Task: estimate the PET-OMAD-S (machine-learned potential) result for Sn4ZnTe5 (I4).
Answer: frequency of the lowest Γ-point optical mode (negative values denote imaginary frequencies) 44.18 cm-1

Q: What does hybrid DFT (HSE06) give for AlBN2 (R3m, no. 160)?
A: The frequency of the lowest Γ-point optical mode (negative values denote imaginary frequencies) is 317.9 cm-1.